Calculated properties

## Hf$_{0.5}$Zr$_{0.5}$O$_{2}$ (polar orthorhombic Pca2₁) doped with Sc on 6.25% of the cation sublattice and charge-balanced by vacancies on 1.56% of O sites, (111)-oriented film at -1% biaxial strain, single Hf$_{15}$Zr$_{15}$Sc$_{2}$O$_{63}$ special quasirandom structure
r²SCAN+rVV10 results
effective coordination number of Sc: 6.3
mean bond length of Sc: 2.131 Å
effective coordination number of Hf: 6.7
mean bond length of Hf: 2.123 Å
effective coordination number of Zr: 6.7
mean bond length of Zr: 2.135 Å